When a surface Hf atom (bonded to 5 O, and to Cl of the adsorbate; 0.8 Å below the adsorbate-free surface's top heavy atom; Hf-O 1.98 to 2.53 Å, Hf-adsorbate Cl 2.57 Å) beside reacted BCl3 (split into BCl2 (on Hf and O) and Cl (on Hf)) on clean monoclinic HfO2(001) surface (0.95 nm⁻² coverage) is calculated with r2SCAN ΔSCF on r2SCAN+rVV10 geometries (remark: its lab check passed, but had no case like this; the surface is metastable, as it has a lower form; other products may be lower; less sure for a transition metal in a compound), the Hf 4f7/2 CLS relative to the substrate component is -0.12 eV, the ΔBE_initial(Hf 4f7/2) vs. substrate peak is -0.28 eV and the final-state term of ΔE_B(Hf 4f7/2) relative to the substrate peak is 0.16 eV. We ran r2SCAN ΔSCF on r2SCAN+rVV10 geometries on a Hf atom (bonded to 4 I, and to 4 Cu of the surface) of intact adsorbed HfI4 on bare (111)-oriented copper surface (1.14 nm⁻² coverage) (remark: not checked against measurements; less sure for a transition metal in a compound) and found that its Hf 4f7/2 CLS relative to Hf coordinated to 4 I in an isolated HfI4 molecule, with the pre-adsorption surface work function added is -2.61 eV, its initial-state Hf 4f7/2 CLS vs Hf bonded to 4 I in HfI4(g), after adding Φ of the adsorbate-free surface is -0.05 eV and its Hf 4f7/2 binding-energy shift due to final-state effects, relative to hafnium bonded to 4 iodine atoms in gaseous HfI4, after adding the work function of the surface without adsorbates is -2.56 eV. When a Hf atom (bonded to 4 Br, and to O of the surface) of intact adsorbed HfBr4 on (101) surface of α-cristobalite SiO2 bearing 2.4 trimethylsiloxy and 2.4 OH groups per square nanometer (0.61 nm⁻² coverage) is calculated with HSE06 ΔSCF on r2SCAN+rVV10 geometries (remark: not checked against measurements; one of several forms of this termination; less sure for a transition metal in a compound), the ΔE_B(Hf 4f7/2) relative to Hf bound to 4 Br in HfBr4(g) is -1.40 eV. When a Hf atom (bonded to 4 Cl, and to 2 N of the surface) of intact adsorbed HfCl4 on a-Si3N4 with 4.3 NH2/nm² and 4.3 NH/nm² (0.86 nm⁻² coverage) is calculated with r2SCAN ΔSCF on r2SCAN+rVV10 geometries (remark: not checked against measurements; one small patch, and a learned potential made the glass; the surface is metastable, as it has a lower form; less sure, as electrons probably drifted into a level that the hole pulls down; less sure for a transition metal in a compound), the ΔE_B(Hf 4f7/2) relative to Hf bound to 4 Cl in HfCl4(g) is -3.06 eV and the screening contribution to the Hf 4f7/2 binding energy shift with respect to Hf bound to 4 Cl atoms in gaseous HfCl4 is -1.31 eV. When a Hf atom (bonded to 4 N, and to 3 Co of the surface) of intact adsorbed Hf(NEtMe)4 on (111)-oriented CoSi2 with a bare surface ending in the atomic planes Si, Co, Si (0.91 nm⁻² coverage) is calculated with r2SCAN ΔSCF on r2SCAN+rVV10 geometries (remark: not checked against measurements; less sure for a transition metal in a compound), the core-level Hf 4f7/2 binding-energy shift (relative to Hf bonded to 4 N in gaseous Hf(NEtMe)4, after adding the adsorbate-free surface's work function) is 1.01 eV, the initial-state part of the Hf 4f7/2 shift (relative to Hf bonded to 4 N in gaseous Hf(NEtMe)4, after adding the adsorbate-free surface's work function) is 3.40 eV and the final-state (screening) part of the Hf 4f7/2 shift (relative to Hf bonded to 4 N in gaseous Hf(NEtMe)4, after adding the adsorbate-free surface's work function) is -2.39 eV. When a Hf atom (bonded to 4 I, and to O of the surface) of intact adsorbed HfI4 on Si(100)-(2×1):H,OH with one of each on every dimer and all OH along the same edge of the row (0.85 nm⁻² coverage) is calculated with HSE06 ΔSCF on r2SCAN+rVV10 geometries (remark: not checked against measurements; less sure, as electrons probably drifted into a level that the hole pulls down; less sure for a transition metal in a compound), the ΔE_B(Hf 4f7/2) relative to Hf bound to 4 I in HfI4(g) is -1.71 eV.